Q: What does HSE give for Fe on Ga's site next to P on N's site in wurtzite GaN (space group P63mc) (charge +1, spin 2, about C3v symmetry, nucleus: Ga with 3 N at 1.92 to 1.93 Å and 1 P at 2.26 Å, 3.71 Å from the atom with the most spin, mean of 3 alike) (remark: may be spin-contaminated; the isotropic part lacks core polarization)?
A: The smallest-magnitude principal value of the ⁶⁹Ga hyperfine tensor is 7.10 MHz, the ⁶⁹Ga principal hyperfine coupling constant (second largest in magnitude) is 7.35 MHz and the principal value of A(⁶⁹Ga) with the greatest magnitude is 10.8 MHz.